Calculated properties

Tl$_{2}$HgO$_{2}$ in P-3m1, trigonal; r2SCAN+rVV10; net spin moment 0.00 Bohr magnetons per atom